crystal	system	functional	remark	ΔG‡ at 25 °C (maximum rise in G from the reactants or any prior minimum) [kJ mol⁻¹]	log₁₀(k_TST/s⁻¹) per bond (25 °C, [etchant] = 1 M)
H3PO4-induced splitting of Ga(OH)2(H2O)-NHGa(OH)2(H2O) (GaN model cluster) at its Ga–N bond under aqueous conditions	3 further explicit waters, etchant at 1 mol/L, a path on which the metal first binds the new group	ωB97M-V/C-PCM//B3LYP-D4	this method missed its lab check; the metal has fewer neighbors than in many solids, so may react far more easily than its film; the metal may hold too few waters; ωB97M-V's barriers on metals are below measured ones; forms with a further bridge, which can be much lower, were left out	75.9	-0.5